Computed values

optB88-vdW//r²SCAN+rVV10 run on Cu₂O(100) slab with 5.6 bridge-bonded OH per nm² (native Cu oxide model), inhibitor layer of ethanol (bound by EtOH + OH* → C2H5O* + H2O), simulation cell cross-section 1.43 nm² (remark: r2SCAN+rVV10 missed its lab check on layers' densities and losses) finished: stepwise reaction energy per added molecule for a coverage increase from 0 to 0.7 molecules/nm² = -0.21 eV, stepwise reaction energy per added molecule for a coverage increase from 0.7 to 1.4 molecules/nm² = -0.25 eV, stepwise reaction energy per added molecule for a coverage increase from 1.4 to 2.1 molecules/nm² = -0.24 eV, stepwise reaction energy per added molecule for a coverage increase from 2.1 to 2.8 molecules/nm² = -0.29 eV, stepwise reaction energy per added molecule for a coverage increase from 2.8 to 3.5 molecules/nm² = -0.21 eV, stepwise reaction energy per added molecule for a coverage increase from 3.5 to 4.2 molecules/nm² = -0.26 eV